Relaxed structures from a DFT study of CF2 adsorbed on bare TiC(100)

They can include metastable forms and reference structures, such as a clean host or a free molecule. Learned potentials proposed many of the starting structures, and made any amorphous part.

A slab (C53F2Ti52), relaxed in r2SCAN+rVV10 with the first 52 atoms held:
107
Lattice="11.0156 0 0 0 11.0156 0 0 0 24" pbc="T T F"
C 0 0 5
Ti 2.118 0.424 5
C 4.237 0.847 5
Ti 6.355 1.271 5
C 8.473 1.695 5
Ti 10.592 2.118 5
C 1.695 2.542 5
Ti 3.813 2.966 5
C 5.931 3.389 5
Ti 8.05 3.813 5
C 10.168 4.237 5
Ti 1.271 4.66 5
C 3.389 5.084 5
Ti 5.508 5.508 5
C 7.626 5.931 5
Ti 9.745 6.355 5
C 0.847 6.779 5
Ti 2.966 7.203 5
C 5.084 7.626 5
Ti 7.203 8.05 5
C 9.321 8.473 5
Ti 0.424 8.897 5
C 2.542 9.321 5
Ti 4.66 9.745 5
C 6.779 10.168 5
Ti 8.897 10.592 5
Ti 0 0 7.16
C 2.118 0.424 7.16
Ti 4.237 0.847 7.16
C 6.355 1.271 7.16
Ti 8.473 1.695 7.16
C 10.592 2.118 7.16
Ti 1.695 2.542 7.16
C 3.813 2.966 7.16
Ti 5.931 3.389 7.16
C 8.05 3.813 7.16
Ti 10.168 4.237 7.16
C 1.271 4.66 7.16
Ti 3.389 5.084 7.16
C 5.508 5.508 7.16
Ti 7.626 5.931 7.16
C 9.745 6.355 7.16
Ti 0.847 6.779 7.16
C 2.966 7.203 7.16
Ti 5.084 7.626 7.16
C 7.203 8.05 7.16
Ti 9.321 8.473 7.16
C 0.424 8.897 7.16
Ti 2.542 9.321 7.16
C 4.66 9.745 7.16
Ti 6.779 10.168 7.16
C 8.897 10.592 7.16
C 0 0.005 9.319
Ti 2.121 0.425 9.293
C 4.237 0.847 9.315
Ti 6.352 1.269 9.292
C 8.473 1.69 9.319
Ti 10.595 2.107 9.287
C 1.697 2.54 9.318
Ti 3.815 2.962 9.291
C 5.929 3.388 9.317
Ti 8.05 3.81 9.305
C 10.167 4.242 9.342
Ti 1.273 4.658 9.306
C 3.396 5.084 9.32
Ti 5.497 5.504 9.286
C 7.633 5.933 9.344
Ti 9.745 6.353 9.28
C 0.84 6.777 9.344
Ti 2.977 7.206 9.286
C 5.078 7.627 9.32
Ti 7.2 8.052 9.304
C 9.322 8.467 9.341
Ti 0.424 8.9 9.304
C 2.544 9.323 9.318
Ti 4.659 9.748 9.291
C 6.776 10.17 9.318
Ti 8.894 10.604 9.286
Ti 0.01 0.005 11.396
Ti 4.237 0.847 11.396
Ti 8.461 1.688 11.395
Ti 1.711 2.534 11.394
Ti 5.927 3.374 11.392
Ti 10.187 4.134 11.405
Ti 3.396 5.07 11.396
Ti 7.532 5.916 11.399
Ti 0.941 6.797 11.399
Ti 5.077 7.64 11.396
Ti 9.303 8.571 11.394
Ti 2.547 9.336 11.392
Ti 6.764 10.175 11.395
C 2.122 0.425 11.497
C 6.351 1.27 11.496
C 10.593 2.113 11.505
C 3.815 2.961 11.5
C 8.037 3.797 11.494
C 1.295 4.65 11.493
C 5.518 5.51 11.501
C 2.955 7.202 11.501
C 7.182 8.061 11.494
C 0.433 8.913 11.496
C 4.659 9.749 11.5
C 8.895 10.599 11.506
C 9.742 6.369 11.721
C 9.76 6.266 13.053
F 9.995 5.129 13.768
F 9.559 7.224 13.971

A slab (C53F2Ti52), relaxed in rev-vdW-DF2 with the first 52 atoms held:
107
Lattice="11.0101 0 0 0 11.0101 0 0 0 23.988" pbc="T T F"
C 0 0 4.997
Ti 2.117 0.424 4.997
C 4.235 0.847 4.997
Ti 6.352 1.27 4.997
C 8.469 1.694 4.997
Ti 10.587 2.117 4.997
C 1.694 2.541 4.997
Ti 3.811 2.965 4.997
C 5.928 3.387 4.997
Ti 8.046 3.811 4.997
C 10.163 4.235 4.997
Ti 1.27 4.658 4.997
C 3.387 5.082 4.997
Ti 5.505 5.505 4.997
C 7.622 5.928 4.997
Ti 9.74 6.352 4.997
C 0.847 6.776 4.997
Ti 2.965 7.199 4.997
C 5.082 7.622 4.997
Ti 7.199 8.046 4.997
C 9.316 8.469 4.997
Ti 0.424 8.893 4.997
C 2.541 9.316 4.997
Ti 4.658 9.74 4.997
C 6.776 10.163 4.997
Ti 8.893 10.587 4.997
Ti 0 0 7.156
C 2.117 0.424 7.156
Ti 4.235 0.847 7.156
C 6.352 1.27 7.156
Ti 8.469 1.694 7.156
C 10.587 2.117 7.156
Ti 1.694 2.541 7.156
C 3.811 2.965 7.156
Ti 5.928 3.387 7.156
C 8.046 3.811 7.156
Ti 10.163 4.235 7.156
C 1.27 4.658 7.156
Ti 3.387 5.082 7.156
C 5.505 5.505 7.156
Ti 7.622 5.928 7.156
C 9.74 6.352 7.156
Ti 0.847 6.776 7.156
C 2.965 7.199 7.156
Ti 5.082 7.622 7.156
C 7.199 8.046 7.156
Ti 9.316 8.469 7.156
C 0.424 8.893 7.156
Ti 2.541 9.316 7.156
C 4.658 9.74 7.156
Ti 6.776 10.163 7.156
C 8.893 10.587 7.156
C 0 0.003 9.311
Ti 2.12 0.425 9.285
C 4.234 0.846 9.31
Ti 6.351 1.27 9.286
C 8.469 1.691 9.313
Ti 10.588 2.114 9.285
C 1.695 2.538 9.309
Ti 3.812 2.961 9.284
C 5.926 3.385 9.31
Ti 8.046 3.808 9.29
C 10.164 4.234 9.333
Ti 1.268 4.657 9.295
C 3.389 5.083 9.31
Ti 5.495 5.503 9.28
C 7.62 5.928 9.323
Ti 9.762 6.356 9.331
C 0.845 6.775 9.31
Ti 2.963 7.2 9.288
C 5.078 7.624 9.31
Ti 7.198 8.049 9.292
C 9.317 8.47 9.333
Ti 0.423 8.893 9.295
C 2.542 9.315 9.31
Ti 4.657 9.74 9.285
C 6.774 10.164 9.312
Ti 8.893 10.59 9.286
Ti 0.007 0.005 11.388
Ti 4.234 0.846 11.389
Ti 8.461 1.69 11.39
Ti 1.702 2.537 11.387
Ti 5.922 3.379 11.387
Ti 10.168 4.172 11.427
Ti 3.387 5.073 11.387
Ti 7.556 5.916 11.374
Ti 0.898 6.786 11.44
Ti 5.073 7.628 11.391
Ti 9.3 8.529 11.427
Ti 2.543 9.325 11.386
Ti 6.766 10.167 11.389
C 2.124 0.426 11.497
C 6.351 1.268 11.497
C 10.59 2.113 11.505
C 3.818 2.962 11.499
C 8.038 3.8 11.497
C 1.305 4.637 11.489
C 5.505 5.502 11.495
C 9.699 6.344 11.511
C 2.986 7.203 11.504
C 7.187 8.053 11.495
C 0.446 8.925 11.49
C 4.661 9.746 11.497
C 8.892 10.594 11.503
C 10.277 6.454 12.815
F 10.131 5.266 13.623
F 9.688 7.486 13.632

A slab (C53F2Ti52), relaxed in vdW-DF2 with the first 52 atoms held:
107
Lattice="11.2415 0 0 0 11.2415 0 0 0 24.492" pbc="T T F"
C 0 0 5.103
Ti 2.161 0.433 5.103
C 4.324 0.864 5.103
Ti 6.485 1.297 5.103
C 8.647 1.73 5.103
Ti 10.809 2.161 5.103
C 1.73 2.594 5.103
Ti 3.891 3.027 5.103
C 6.053 3.459 5.103
Ti 8.215 3.891 5.103
C 10.376 4.324 5.103
Ti 1.297 4.755 5.103
C 3.459 5.188 5.103
Ti 5.621 5.621 5.103
C 7.782 6.053 5.103
Ti 9.945 6.485 5.103
C 0.864 6.918 5.103
Ti 3.027 7.351 5.103
C 5.188 7.782 5.103
Ti 7.351 8.215 5.103
C 9.512 8.647 5.103
Ti 0.433 9.079 5.103
C 2.594 9.512 5.103
Ti 4.755 9.945 5.103
C 6.918 10.376 5.103
Ti 9.079 10.809 5.103
Ti 0 0 7.307
C 2.161 0.433 7.307
Ti 4.324 0.864 7.307
C 6.485 1.297 7.307
Ti 8.647 1.73 7.307
C 10.809 2.161 7.307
Ti 1.73 2.594 7.307
C 3.891 3.027 7.307
Ti 6.053 3.459 7.307
C 8.215 3.891 7.307
Ti 10.376 4.324 7.307
C 1.297 4.755 7.307
Ti 3.459 5.188 7.307
C 5.621 5.621 7.307
Ti 7.782 6.053 7.307
C 9.945 6.485 7.307
Ti 0.864 6.918 7.307
C 3.027 7.351 7.307
Ti 5.188 7.782 7.307
C 7.351 8.215 7.307
Ti 9.512 8.647 7.307
C 0.433 9.079 7.307
Ti 2.594 9.512 7.307
C 4.755 9.945 7.307
Ti 6.918 10.376 7.307
C 9.079 10.809 7.307
C 0.001 0.006 9.5
Ti 2.162 0.437 9.474
C 4.324 0.865 9.501
Ti 6.483 1.298 9.473
C 8.652 1.732 9.514
Ti 10.807 2.182 9.493
C 1.724 2.597 9.511
Ti 3.894 3.025 9.473
C 6.047 3.455 9.502
Ti 8.243 3.897 9.511
C 10.375 4.337 9.51
Ti 1.265 4.756 9.519
C 3.464 5.191 9.505
Ti 5.607 5.612 9.469
C 7.789 6.047 9.533
Ti 9.969 6.459 9.505
C 0.853 6.91 9.523
Ti 3.03 7.348 9.475
C 5.184 7.781 9.506
Ti 7.348 8.212 9.487
C 9.514 8.643 9.534
Ti 0.436 9.072 9.494
C 2.597 9.51 9.505
Ti 4.755 9.945 9.474
C 6.915 10.378 9.502
Ti 9.081 10.82 9.468
Ti 0.01 0.015 11.611
Ti 4.326 0.866 11.614
Ti 8.628 1.712 11.62
Ti 1.753 2.584 11.619
Ti 6.054 3.444 11.617
Ti 3.463 5.168 11.617
Ti 7.685 6.032 11.624
Ti 5.175 7.789 11.623
Ti 9.488 8.741 11.62
Ti 2.603 9.534 11.614
Ti 6.901 10.379 11.613
C 2.178 0.438 11.713
C 6.484 1.29 11.716
C 10.817 2.131 11.726
C 3.902 3.017 11.721
C 8.176 3.86 11.722
C 1.367 4.729 11.727
C 5.613 5.616 11.732
Ti 0.975 6.938 11.706
C 3.056 7.359 11.737
C 7.335 8.232 11.709
C 0.467 9.139 11.711
C 4.763 9.952 11.719
C 9.076 10.81 11.72
C 9.807 6.488 11.915
Ti 10.39 4.2 12
C 10.581 6.819 12.986
F 10.373 4.164 13.844
F 10.069 7.038 14.253
